Task: estimate the GGA-PBE result for cubic cesium calcium bromide (external pressure of 1.5 GPa).
Answer: calculated band gap 4.58 eV

Q: What does HSE06@PBE give for chlorargyrite (silver chloride) (external pressure of 4 GPa)?
A: The calculated band gap is 2.34 eV.
As measured, AgCl (Fm-3m) at ambient pressure has a band gap of 3.2 eV (298 K).

Task: estimate the WC result for NaIn2 [I4/mmm].
Answer: calculated band gap 0.00 eV

Task: estimate the HSE06@PBE result for In4Te2SeS [P3m1] (ordered P3m1 structure with 0% unlike-atom pairs).
Answer: calculated band gap 0.72 eV

Task: estimate the revTPSS result for Co3Ir [P-6m2] (biaxial ε∥ = -2%, (0001) plane).
Answer: calculated band gap 0.00 eV

Task: estimate the r²SCAN result for PtNi7Ge7Si [Cm] (-1.6% biaxial strain in the (001) plane).
Answer: calculated band gap 0.00 eV

Q: What does HSEsol give for copper(II) fluoride (CuF2) [Pbca]?
A: The calculated band gap is 4.75 eV.

Task: estimate the GFN1-xTB (tight binding) result for Ge5Si3 [P3m1] (+1.6% strain along [1-100], no Poisson relaxation) (remark: doubtful: the gap is so narrow that the bands may be crossed or inverted).
Answer: calculated band gap 0.12 eV

Q: What does GW (G₀W₀@PBE) give for ScInN2 [P4/mmm] (+1.12% shear strain between [100] and [001])?
A: The calculated band gap is 1.10 eV.

Task: estimate the GGA-PBEsol result for TiHfPb2O6 [P4mm] (biaxial ε∥ = +1.5%, (001) plane).
Answer: calculated band gap 2.37 eV

Q: What does vdW-DF-cx give for InSc4YN6 [Amm2] (biaxial ε∥ = +2.4%, (001) plane)?
A: The calculated band gap is 1.03 eV.

Task: estimate the HSE06@PBE result for Na3SbS4 [I-43m] (+2% uniaxial strain along [111]).
Answer: calculated band gap 2.96 eV